sodium lead oxide (Na$_4$PbO$_4$) in P$\bar{1}$, No. 2, same cell size and shape as Na$_4$SnO$_4$ by GGA-PBEsol => mean electron effective mass 0.37 m_e
GeNi$_2$Pt$_2$Si$_3$ in Pm, No. 6, +1.6% strain along [010], no Poisson relaxation by RPBE (remark: doubtful: the k-mesh, or the interpolation on it, may be too coarse) => density of states within about 0.2 eV of the Fermi level 0.312 states/eV per atom
intermetallic BaPd$_2$Bi$_2$ in P4/mmm, No. 123 by PET-OMat-S (machine-learned potential) => elastic constant C44 17.42 GPa, Poisson's ratio (Hill average) 0.353, longitudinal speed of sound in a polycrystal 2.750 km/s, transverse speed of sound in a polycrystal 1.309 km/s, elastic Debye temperature 144.4 K
tantalum niobium vanadium nitride (TaNb$_3$VN$_5$) in R3m, No. 160, external pressure of 8 GPa by GGA-PBEsol => density of states within about 0.2 eV of the Fermi level 0.509 states/eV per atom
lead oxide (PbO), ultrathin sheet, same cell size and shape as SnO by DFT-LDA => ionization energy 5.2 eV
ordered InTe0.5Se0.25S0.25 in P3m1, ε_biax = -2% in the (0001) plane by DFT-LDA => energy relative to the unstrained cell 5.761 meV/atom, mean in-plane stress, positive in tension -1.572 GPa
Mo$_3$S$_4$Se$_2$, ultrathin sheet, ε$_{biax}$ = +1% in plane by HSE06@PBE (remark: doubtful) => electron affinity 3.9 eV
iron tantalum sulfide (FeTaS$_4$) in Cmmm, No. 65 by GGA-PBE => volume 18 Å³/atom